* Ir5Co4 in I4/mmm, neutral carbon in an interstitial position (C_i), 27 atoms per supercell: hybrid DFT (HSE06) (remark: not the ground state) net spin moment of the cell 26.38 μB, largest spin moment on one atom 2.160 μB
* MAX-phase Mo2GaC, substitutional selenium on the carbon site (SeC), sublattice concentration 1/8: DFT (r2SCAN) substitution energy 2.56 eV
* Sr2CaPbTe4 in P2/m, neutral lead monovacancy (VPb), 32 atoms per supercell: DFT (r2SCAN) (remark: doubtful: the moment doesn't fit the electron count, so bands are partly filled on this k-mesh) net spin moment of the cell 1.623 μB, largest spin moment on one atom 0.107 μB
* KOsOCl4 in C2/m: rVV10 lowest optical phonon at the zone centre (negative if imaginary) 75.38 cm⁻¹
* GaSn2Bi in I-42d: SevenNet-l3i5 (machine-learned potential) formation energy 0.07 eV per atom
* Zr3AgZn2 in P4/mmm, substitutional vanadium on the zirconium site (13-fold site), sublattice concentration 1/12: WC (remark: doubtful: it includes the strain energy of another functional's geometry) substitution energy 0.90 eV
* Mo4Cr in I4/m: PET-OMat-S (machine-learned potential) lowest optical phonon at the zone centre (negative if imaginary) 146.6 cm⁻¹
* TlSe-type In0.5Ga0.5Te in I4/mcm, substitutional zinc on the indium site (ZnIn), doped with 25% zinc: DFT-PBEsol calculated gap between filled and empty levels 0.000 eV
* YNi2Zn4, (100)-oriented film, approximately 10 Å thick, indexed in the ordered unit cell, with Ag on the outermost Zn sites: DFT (LDA) work function 4.52 eV
* MoCoNi2Si5 in Imm2, (010) slab, d_slab = 3.8 Å: DFT-PBEsol density of states within about 0.2 eV of the Fermi level 0.766 states/eV per atom
* MgPdAu6 in Fmmm: DFT-PBEsol bulk modulus 158 GPa
* VMnCoSi in F-43m, (110) slab, d_slab = 5.9 Å: DFT-PBEsol surface energy 2.60 J/m²
* Fe2Co5Ge in Pbam, (100) slab, d_slab = 12.2 Å: DFT-PBEsol mean distance to the nearest neighbour 2.359 Å, distance between the film's outermost nuclei 11.41 Å, shortest distance between two atoms 2.297 Å
* CoPd6Sb in P4/mmm: DFT (r2SCAN) largest spin moment on one atom 2.389 μB
* LaCoH6 in R-3m, substitutional zirconium on the lanthanum site (ZrLa), sublattice concentration 1/4: DFT (r2SCAN) calculated widest gap near the Fermi level 1.583 eV, calculated gap between filled and empty levels 0.000 eV
* Sr5Ca2 in C2/m, (010) slab, d_slab = 8.7 Å: hybrid DFT (HSE06) (remark: doubtful: it includes the strain energy of another functional's geometry) surface energy 0.36 J/m²